First-principles data

formula	case	theory	remark	avg. bond length (stretching bonds) [Å]
hydroxylated (101) face of α-cristobalite SiO2 with 4.9 OH nm⁻² present as single silanols	band of the Si-O stretch of OH bonded to Si (mixed with the motion of the slab's own bonds; 2 modes per cell) at the reacting site after the step O-HfI3* + H2O → O-HfI2(OH)* + HI (earlier: HfI4 binds at O-H and loses I as HI), simulation cell of 1.6 nm²	DFT-PBEsol	the product may have lower forms	1.626